Calculated properties

crystal & case & method & remark & harmonic wavenumber [cm-1] \\
\hline
α-cristobalite SiO2(101) with 4.9 single silanols per nm² & band of the C-C stretch of CH bonded to two C and Ru (the lower in wavenumber of 2 such; one mode per cell) at the reacting site before the step O-Ru(C5H5)* + H2O → O-Ru(OH)* + CpH (earlier: RuCp2 binds at O-H and loses Cp as CpH), 1.6 nm² cell & GGA-PBEsol & such values missed their lab check in r2SCAN+rVV10 & 1106 \\